First-principles data

At the r2SCAN level, a (21-30) grain boundary in Ru with N in hole 1 shows a GB segregation energy E_seg per defect of -1.79 eV and an excess free volume of 0.348 angstrom. At the r2SCAN (our DFT code, on a learned potential's structure, grain ang: 14, mesh ang: 32, relaxed ang: 10) level, a (11-24) grain boundary in ruthenium doped interstitially with carbon at position 2 shows a GB segregation energy E_seg per defect of -1.33 eV. According to r2SCAN (VASP, on a learned potential's structure, cutoff ev: 450, mesh ang: 32, semicore: True), the Mo Σ13(510) GB + O_i (site 1) has a GB segregation energy E_seg per defect of -2.22 eV and a grain boundary formation energy of 0.56 J/m2. According to LDA (VASP, on a learned potential's structure, relaxed ang: 5), a Σ5(210) grain boundary in Mo with vacancies at both the loose and tight sites has a GB segregation energy E_seg per defect of -2.88 eV and a grain boundary formation energy of 2.129 J/m2. At the r2SCAN (our DFT code, on a learned potential's structure, mesh ang: 24) level, the W Σ3(112) grain boundary with P substituted at the loose site shows a GB segregation energy E_seg per defect of -0.96 eV. At the r2SCAN (VASP, on a learned potential's structure, cutoff ev: 450, mesh ang: 32) level, Cu Σ11(113) with C_i at GB site 1, C_Cu at the loose site and P_Cu at the tight site (cell ×3) shows a GB segregation energy E_seg per defect of -0.58 eV. According to LDA (VASP, on a learned potential's structure, mesh ang: 32), a 2-fold supercell of the Σ5(210) iridium grain boundary with phosphorus and boron co-segregated to interstitial sites 1 and 2 respectively has a GB segregation energy E_seg per defect of -1.79 eV. At the r2SCAN level, the second structural variant of the Σ9(114) boundary in copper with sulfur occupying interstice 2 shows a GB segregation energy E_seg per defect of -0.16 eV, a grain boundary formation energy of 0.68 J/m2, an excess free volume of 0.762 angstrom and an area-specific resistance of 0.479 fΩ m². According to LDA (VASP, on a learned potential's structure, mesh ang: 32), a Σ17(334) molybdenum grain boundary with carbon segregated to interstitial site 1 has a GB segregation energy E_seg per defect of -2.13 eV. At the r2SCAN (our DFT code, on a learned potential's structure, grain ang: 14, mesh ang: 32, relaxed ang: 10) level, a (10-14) grain boundary in ruthenium doped interstitially with oxygen at position 1 shows a GB segregation energy E_seg per defect of -2.47 eV. At the PET-MAD (a learned potential, grain ang: 10.5, relaxed ang: 7.5) level, the Mo Σ5(210) grain boundary with substitutional S at the tight site shows a GB segregation energy E_seg per defect of -2.04 eV, a grain boundary formation energy of 0.48 J/m2 and an excess free volume of 0.874 angstrom. At the PET-MAD (a learned potential) level, a Σ = 13 (510) CSL boundary in copper (second configuration) containing an impurity atom of oxygen in interstice 2 shows a GB segregation energy E_seg per defect of -0.99 eV, a grain boundary formation energy of 0.55 J/m2 and an excess free volume of 0.541 angstrom.